Computed values

With HSE06 on r2SCAN geometries, we obtain for an O atom (neighbours Ga at 1.90 Å (which has 3 O), Zn at 1.91 Å (4 O), In at 2.12 Å (5 O); 2.48 Å from the defect) at an O vacancy holding one H (charge -1; as H on metal; the missing O was bonded to 1 In, 1 Ga and 1 Zn; nearest metals Ga at 1.5 Å, In at 1.8 Å, Zn at 2.1 Å, In at 3.6 Å and In at 3.6 Å) in amorphous In-Ga-Zn oxide (In:Ga:Zn = 2:1:1) (remark: such values missed their lab check; a learned potential made the glass; it may ionize in a larger cell; metals trap two of the electrons, and in HSE06 such forms are almost never as stable as charge +1) a quadrupole coupling C_Q of ¹⁷O of 4.87 MHz and a field-gradient asymmetry η of 0.60.
Calculations on an O atom (bonded to 3 Ga; 2.66 Å from the defect) at an O vacancy (charge 0; the missing O was bonded to 2 Ga and 1 Zn; nearest metals Ga at 1.7 Å, Zn at 1.9 Å, Ga at 2.9 Å, Ga at 3.0 Å and Ga at 3.6 Å) in amorphous Ga-Zn oxide (Ga:Zn = 1:1) with r²SCAN (remark: such values missed their lab check; a learned potential made the glass; includes a lasting rearrangement of the glass) yield a quadrupole coupling C_Q of ¹⁷O of 4.81 MHz and a field-gradient asymmetry η of 0.19.
Calculations on an O atom (bonded to 2 Ga and 1 Zn at 1.85 to 1.96 Å) in amorphous Ga-Zn oxide (Ga:Zn = 1:2) (defect-free, quenched sample 7) with r²SCAN (remark: such values missed their lab check; a learned potential made the glass) yield a quadrupole coupling C_Q of ¹⁷O of 5.25 MHz and a field-gradient asymmetry η of 0.29.
With HSE06 on r2SCAN geometries, we obtain for an O atom (bonded to 3 Ga; 2.99 Å from the defect) at interstitial H (charge -1; as a hydroxyl; nearest metals Ga at 2.4 Å, Ga at 2.6 Å, Zn at 2.6 Å, Ga at 2.7 Å and Zn at 2.9 Å) in Ga-Zn-O in the amorphous phase (Ga:Zn at. ratio 5:1) (remark: such values missed their lab check; a learned potential made the glass; metals trap two of the electrons; includes a lasting rearrangement of the glass) a quadrupole coupling C_Q of ¹⁷O of 6.17 MHz.